Within transition-state theory on r2SCAN+rVV10 (no better than guessing on published processes), the initial uptake of MoOF4 after the inhibitor butanethiol (100 Pa; a layer with a one-molecule gap in each cell wherever it stays) on clean TiN(100) versus amorphous SiO2 with a surface OH density of 4.1 per nm² (precursor at 10 Pa) (remark: this method missed its lab check on sticking probabilities; first steps on ideal surfaces, not a film's selectivity; one patch of a glass that a learned potential made; the slab has a lower form; this approach missed its lab check on selectivity; uptake on TiN(100) is rough) is found to have a log₁₀(r(TiN(100))/r(SiO2)), T = 250 °C of 0.0.